- YTlS$_{2}$ (space group No. 166): r2SCAN+rVV10 net magnetic moment μ 0.00 Bohr magnetons per atom
- MgCsSbTe$_{3}$(001) slab (space group No. 36): r2SCAN+rVV10 (remark: may be polar) surface energy per unit area 0.60 J/m^2
- ZrSc$_{4}$O(001) slab (space group No. 15): r2SCAN surface energy per unit area 1.41 J/m^2
- AlZn$_{2}$Sr$_{2}$ (space group No. 71): r2SCAN, from the optical spectrum plasma frequency of the conduction electrons 4.30 eV
- CdMgSi$_{2}$P$_{4}$ (space group No. 82): r2SCAN electronic contribution to the dielectric constant 8.64, lowest zone-centre optical mode frequency 92 cm^-1, highest zone-centre vibrational frequency including the LO shift 512 cm^-1, largest principal static dielectric constant 11.1
- Zn$_{2}$Rb$_{2}$O$_{3}$ (space group No. 12): BSE on r2SCAN O K-edge XLD 2.06 Mb, energy of the first O K-edge peak below the conduction band minimum (BSE) -1.3 eV
- CdAg$_{2}$SiTeSe$_{3}$ (space group No. 8): r2SCAN bulk modulus 49 GPa
- LaCrAsO6 (space group Cc): Boltzmann equation in r2SCAN+U (remark: without scattering by spins) lattice thermal conductivity anisotropy κ$_{max}$/κ$_{min}$ at 300 K (r2SCAN+U) 1.56, smallest principal value of the r2SCAN+U lattice thermal conductivity tensor at 300 K 3.20 W m⁻¹ K⁻¹, orientation-averaged phonon thermal conductivity at T = 300 K from r²SCAN+U Boltzmann transport calculations 4.20 W m⁻¹ K⁻¹
- AlCuGeSe$_{4}$ (space group No. 82): r2SCAN shear modulus μ 28 GPa, elastic modulus (E) 70 GPa
- rock-salt ZrN (space group No. 225): vdW-DF-cx density 7.36 g cm⁻³, signed distance to the hull of all other phases (positive above) 5 meV/atom, density of states at the Fermi level 0.33 per eV per atom; vs lab value: density 7.3 g/cm³ (B1, X-ray)
- Gd$_{2}$Te$_{3}$ (space group No. 62): r2SCAN density 7.39 g cm⁻³, signed distance to the hull of all other phases (positive above) 24 meV/atom, E$_{coh}$ 4.61 eV per atom; vs lab value: density 7.7 g/cm³ (orthorhombic, 298 K)
- Ta5Nb3 (space group P4/mmm): r2SCAN shear modulus μ 52 GPa, elastic modulus (E) 144 GPa
- ZnNb$_{4}$Si(201) slab (space group No. 124): r2SCAN surface energy per unit area 2.51 J/m^2
- Ti4BN2 (space group Cmcm), (130) surface: r2SCAN work function Φ 3.78 eV
- SiTe (space group No. 36): G₀W₀@r2SCAN (with r2SCAN's spin-orbit coupling added) theoretical minimum direct band gap (G0W0+SOC) 1.32 eV, theoretical energy difference between the lowest direct and fundamental quasiparticle gaps (G₀W₀ including spin–orbit coupling) 0.19 eV
- ScHo$_{3}$O$_{6}$ (space group No. 148): Boltzmann equation in r2SCAN ratio of coherence conductivity κ$_{c}$ to total lattice thermal conductivity κ$_{L}$ at 300 K (BTE with the r2SCAN functional) 2.98 %, ratio of maximum to minimum directional lattice thermal conductivity at 300 K from the Boltzmann transport equation with the r2SCAN functional 1.14, 300 K lattice thermal conductivity (LTC) in the lowest-κ direction from r2SCAN Boltzmann transport calculations 11.37 W m⁻¹ K⁻¹, average frequency-normalised phonon linewidth at 300 K (Boltzmann transport, r2SCAN) 1.45 %, r2SCAN BTE lattice thermal conductivity at 300 K, averaged over x, y and z 12.42 W m⁻¹ K⁻¹, isotropically averaged lattice contribution to the thermal conductivity for a crystallite size of 20 nm at 300 K (DFT, r2SCAN) 2.92 W m⁻¹ K⁻¹